| crystal | space group | method | result |
|---|---|---|---|
| orthorhombic MgHfZnSn | Pmmm | r²SCAN | average Bader volume of Mg 6.2 Å3; average Bader volume of Hf 19.5 Å3; average Bader volume of Zn 21.3 Å3; average Bader volume of Sn 29.9 Å3 |
| orthorhombic ScTaC | Pmmn | r²SCAN | average Bader volume of Sc 13.0 Å3; average Bader volume of Ta 19.5 Å3; average Bader volume of C 13.8 Å3 |
| rhombohedral Y₆TeS₁₂ | R-3 | r²SCAN | average Bader volume of Y 14.7 Å3; average Bader volume of Te 17.9 Å3; average Bader volume of S 29.0 Å3 |
| tetragonal zirconium(IV) silicate | I4₁/amd | r²SCAN | average Bader volume of Zr 9.6 Å3; average Bader volume of Si 2.8 Å3; average Bader volume of O 13.3 Å3 |
| Li2ZnSiO4 | P21/c | r²SCAN | average Bader volume of Li 3.0 Å3; average Bader volume of Zn 10.6 Å3; average Bader volume of Si 2.8 Å3; average Bader volume of O 15.9 Å3 |
| rhombohedral BaPbIn₂I₆ | R3 | r²SCAN+rVV10 | average Bader volume of Ba 29.9 Å3; average Bader volume of Pb 27.2 Å3; average Bader volume of In 33.4 Å3; average Bader volume of I 54.9 Å3 |
| ScPd4CuGa2 | P4/mmm | r²SCAN | average Bader volume of Sc 9.6 Å3; average Bader volume of Pd 17.7 Å3; average Bader volume of Cu 11.5 Å3; average Bader volume of Ga 13.1 Å3 |
| monoclinic MoAl₄ | Cm | r²SCAN | average Bader volume of Mo 30.6 Å3; average Bader volume of Al 12.1 Å3 |
| tetragonal YSc₃Pd₄ | P4/mmm | r²SCAN | average Bader volume of Y 14.7 Å3; average Bader volume of Sc 11.2 Å3; average Bader volume of Pd 25.5 Å3 |
| Zr3PdGa3 | C2/m | r²SCAN | average Bader volume of Zr 16.2 Å3; average Bader volume of Pd 20.6 Å3; average Bader volume of Ga 20.2 Å3 |
| Zr4Fe4Si7 | I4/mmm | r²SCAN | average Bader volume of Zr 13.9 Å3; average Bader volume of Fe 11.9 Å3; average Bader volume of Si 15.9 Å3 |
| trigonal SrCaZn₂Ga₂ | P-3m1 | r²SCAN | average Bader volume of Sr 21.1 Å3; average Bader volume of Ca 13.3 Å3; average Bader volume of Zn 23.2 Å3; average Bader volume of Ga 27.4 Å3 |